Computed values

Mg4Rh7P6 (space group Im-3m), (100) surface, ending in Mg4Rh2 over P and, on the other side, ending in P over Rh5P4; DFT (r2SCAN); mean surface energy: 1.57 J/m²; mean tensile surface stress averaged over directions: 2.2 N/m
SrMg4Ge2(110) surface (space group P4_2/mnm, No. 136), terminated by a half layer of Mg, with Mg2Ge beneath and, on the other side, terminated by a half layer of Mg, with Sr2Ge2 beneath; DFT (r2SCAN); mean surface energy: 0.84 J/m²; mean tensile surface stress averaged over directions: 0.4 N/m
VMn2NiP2(001) surface (space group Pmc2_1, No. 26), V-terminated, with Mn beneath and, on the other side, Mn-terminated, with Ni beneath; DFT (r2SCAN); mean surface energy: 1.80 J/m²; mean tensile surface stress averaged over directions: -1.2 N/m
TaSn2(001) surface (space group Fddd, No. 70), Sn-terminated, with Ta beneath and, on the other side, terminated by 2 Sn, with Sn beneath; DFT (r2SCAN); mean surface energy: 1.13 J/m²; mean tensile surface stress averaged over directions: 1.3 N/m
AgHg2GaSe4(110) surface (space group I-42m, No. 121), AgGaSe2-terminated, with Se beneath and, on the other side, Se-terminated, with 2 Hg beneath; r²SCAN+rVV10; mean surface energy: 0.39 J/m²; mean tensile surface stress averaged over directions: 0.5 N/m
B19 TiAu(101) surface, Au-terminated, with Au beneath and, on the other side, Ti-terminated, with Ti beneath; DFT (r2SCAN); mean surface energy: 1.87 J/m²; mean tensile surface stress averaged over directions: 0.8 N/m
SrZn5 (space group P6/mmm), (10-11) surface, ending in half a plane of Zn over Zn and Zn and, on the other side, ending in half a plane of Zn over SrZn2; DFT (r2SCAN); mean surface energy: 1.01 J/m²; mean tensile surface stress averaged over directions: 0.9 N/m
PdAuF4(11-1) surface (space group C2/c, No. 15), F-terminated, with F and PdF beneath and, on the other side, F-terminated, with Au beneath; DFT (r2SCAN); mean surface energy: 0.22 J/m²; mean tensile surface stress averaged over directions: 0.2 N/m
cubic BaBiO3(211) surface (space group Fm-3m, No. 225), terminated by a half layer of BaBiO, with 2 O beneath; DFT (r2SCAN); mean surface energy: 0.73 J/m²; mean tensile surface stress averaged over directions: 1.1 N/m
HgInAsSe(0001) surface (space group R3m, No. 160), As-terminated, with In beneath and, on the other side, Hg-terminated, with Se beneath; r²SCAN+rVV10; mean surface energy: 0.95 J/m²; mean tensile surface stress averaged over directions: 0.4 N/m
Gd3ScO(100) surface (space group Pm-3m, No. 221), Gd2O-terminated, with GdSc beneath and, on the other side, GdSc-terminated, with Gd2O beneath; DFT (r2SCAN); mean surface energy: 0.97 J/m²; mean tensile surface stress averaged over directions: 1.2 N/m
MgRh4(110) surface (space group I4/m, No. 87), Mg-terminated, with Rh beneath and, on the other side, Rh-terminated, with Rh and Rh beneath; DFT (r2SCAN); mean surface energy: 2.21 J/m²; mean tensile surface stress averaged over directions: 2.1 N/m
SnGe7(111) surface (space group P-43m, No. 215), terminated by 3 Ge, with Ge beneath and, on the other side, SnGe3-terminated, with Ge beneath; DFT (r2SCAN); mean surface energy: 1.12 J/m²; mean tensile surface stress averaged over directions: 0.2 N/m
BiInS2(001) surface (space group C2/m, No. 12), Bi-terminated, with S beneath and, on the other side, S-terminated, with In beneath; r²SCAN+rVV10; mean surface energy: 0.57 J/m²; mean tensile surface stress averaged over directions: 0.9 N/m
Sc3SnB(111) surface (space group Pm-3m, No. 221), B-terminated, with Sc3Sn beneath and, on the other side, Sc3Sn-terminated, with B beneath; DFT (r2SCAN); mean surface energy: 1.96 J/m²; mean tensile surface stress averaged over directions: 0.9 N/m
CuHgInTe3(100) surface (space group Cm, No. 8), HgTe-terminated, with CuTe beneath and, on the other side, In-terminated, with Te beneath; r²SCAN+rVV10; mean surface energy: 0.48 J/m²; mean tensile surface stress averaged over directions: 0.2 N/m
MnTa4S8(10-11) surface (space group P6_3/mmc, No. 194), terminated by a half layer of S, with Mn, 2 S, 2 S and 4 Ta beneath and, on the other side, terminated by a half layer of S, with 2 S and 4 Ta beneath; DFT (r2SCAN); mean surface energy: 0.90 J/m²; mean tensile surface stress averaged over directions: 1.2 N/m
MgP4 (space group P21/c), (001) surface, ending in half a plane of P over Mg and, on the other side, ending in half a plane of P over 2 P; DFT (r2SCAN); mean surface energy: 1.06 J/m²; mean tensile surface stress averaged over directions: 0.2 N/m
W3CoB3(001) surface (space group Cmcm, No. 63), Co-terminated, with WB beneath and, on the other side, WB-terminated, with WB and WB beneath; DFT (r2SCAN); mean surface energy: 3.90 J/m²; mean tensile surface stress averaged over directions: 4.4 N/m
Zr3Ta3N(100) surface (space group Fd-3m, No. 227), terminated by 4 Zr, with Zr beneath and, on the other side, Zr-terminated, with 2 Ta beneath; DFT (r2SCAN); mean surface energy: 2.37 J/m²; mean tensile surface stress averaged over directions: 0.9 N/m
Ti2FeNiSb2(10-11) surface (space group R3m, No. 160), Fe-terminated, with Ti beneath and, on the other side, Sb-terminated, with Ti and Ni beneath; DFT (r2SCAN); mean surface energy: 2.12 J/m²; mean tensile surface stress averaged over directions: 0.5 N/m
La3Ni2In3 (space group C2/m), (001) surface, ending in In over La and, on the other side, ending in La over Ni; DFT (r2SCAN); mean surface energy: 0.93 J/m²; mean tensile surface stress averaged over directions: 0.7 N/m
BaV8O16(001) surface (space group P-1, No. 2), terminated by a half layer of O, with Ba beneath and, on the other side, terminated by a half layer of O, with 2 V beneath; DFT (r2SCAN); mean surface energy: 0.99 J/m²; mean tensile surface stress averaged over directions: -0.7 N/m
Co2Ga2Ge(10-10) surface (space group P-3m1, No. 164), Ge-terminated, with CoGa beneath and, on the other side, CoGa-terminated, with CoGa beneath; DFT (r2SCAN); mean surface energy: 1.54 J/m²; mean tensile surface stress averaged over directions: 1.5 N/m
Hf2Pd (space group I4/mmm), (001) surface, ending in Pd over Hf and, on the other side, ending in Hf over Hf; DFT (r2SCAN); mean surface energy: 1.87 J/m²; mean tensile surface stress averaged over directions: 1.3 N/m
CsCl-type LaZn(111) surface (space group Pm-3m, No. 221), Zn-terminated, with La beneath and, on the other side, La-terminated, with Zn beneath; DFT (r2SCAN); mean surface energy: 1.01 J/m²; mean tensile surface stress averaged over directions: 0.8 N/m
C40 TiSi2 (space group P6222), (10-10) surface, ending in Ti over 2 Si and, on the other side, ending in 2 Si over Si; DFT (r2SCAN); mean surface energy: 1.96 J/m²; mean tensile surface stress averaged over directions: 0.2 N/m
Ag2CdGeS4(101) surface (space group I-42m, No. 121), terminated by a half layer of Cd, with S beneath; DFT (r2SCAN); mean surface energy: 0.46 J/m²; mean tensile surface stress averaged over directions: -0.1 N/m
La3Mg2Au3Sn(010) surface (space group Amm2, No. 38), terminated by a half layer of Mg, with Au beneath and, on the other side, terminated by a half layer of Mg, with LaAuSn beneath; DFT (r2SCAN); mean surface energy: 1.04 J/m²; mean tensile surface stress averaged over directions: 1.1 N/m
Hf4ZrN5(110) surface (space group I4/m, No. 87), HfN-terminated, with HfN and HfN beneath and, on the other side, ZrN-terminated, with HfN beneath; DFT (r2SCAN); mean surface energy: 2.30 J/m²; mean tensile surface stress averaged over directions: 2.6 N/m
Sr4Ti4O11 (space group Amm2), (111) surface, ending in Sr2O5 over 2 Ti and, on the other side, ending in 2 Ti over Sr2O5; DFT (r2SCAN); mean surface energy: 1.22 J/m²; mean tensile surface stress averaged over directions: -1.2 N/m
CrFeCoGe(101) surface (space group Imm2, No. 44), terminated by a half layer of Fe, with Cr beneath and, on the other side, terminated by a half layer of Fe, with Ge beneath; DFT (r2SCAN); mean surface energy: 2.00 J/m²; mean tensile surface stress averaged over directions: 1.5 N/m